DFT results

With transition-state theory on r2SCAN+rVV10, we obtain for the reaction EtOH → OEt* + H* (by O-H scission, opening one of the surface's Si-O bonds; EtOH = ethanol) on methylated amorphous SiO2 as a model for SiOCH, with 2.8 Si–CH3 nm⁻² and 1.4 OH nm⁻² (lateral cell area 1.45 nm², under 10 Pa of gas) (remark: this method missed its lab check on sticking probabilities; one patch of a glass that a learned potential made; the product can fall back, so it assumes a further step that takes 1 s; the slab may have a lower form) a log10 of the net rate per site in s⁻¹, ignoring competing reactions (150 °C) of -3.8, a log10 of the net rate per site in s⁻¹, ignoring competing reactions (250 °C) of -5.6, a log10 of the net rate per site in s⁻¹, ignoring competing reactions (350 °C) of -6.8 and a log10 of the net rate per site in s⁻¹, ignoring competing reactions (450 °C) of -7.6.